DFT results

V2H (I41/amd); DFT-r2SCAN; real permittivity ε′ at 633 nm: 3.7; Im(ε) at 633 nm: 24
PaRu2Au (P4/mmm); DFT-r2SCAN; real permittivity ε′ at 633 nm: 6.8; Im(ε) at 633 nm: 21
orthorhombic Ag8GeS6; DFT-r2SCAN; electron m* (∥ a): 0.20 m₀; m_e* along c: 0.22 m₀; electron effective mass m_e* along the b direction: 0.24 m₀
ordered LaMg0.8Zn0.2 (P4/mmm); DFT-r2SCAN; volume scaling exponent of the magnetic moment: 4.49; hydrostatic bulk modulus: 35.9 GPa
Sr2Rh6P5 (I4/mmm); DFT-r2SCAN; ρλ along the worst axis: 33.0 ×10⁻¹⁶ Ω m²
Y2ZnIn3 (P63/mmc); DFT-r2SCAN; shortest Zn–In distance: 2.74 Å; minimum In–In interatomic distance: 2.81 Å; shortest Y–In distance: 3.17 Å
ScMnCoB2 (I-4m2); DFT-r2SCAN; absorption cross section per unit volume of a small sphere in water from 400 to 700 nm: 14 μm²/μm³; absorption cross section per unit volume of a small sphere in water from 700 to 1350 nm: 4.9 μm²/μm³
IrSbBr6 (C2); r²SCAN+rVV10 shifted to the HSE06 gap; computed absorption threshold measured from the band-gap energy: 0.26 eV; photon energy hν at the 10 per micron onset of direct absorption: 3.37 eV; coefficient of direct absorption for 589 nm light: 0.00 per μm; ideal solar cell efficiency for a 0.5 μm thick absorber with direct absorption only: 10.9 %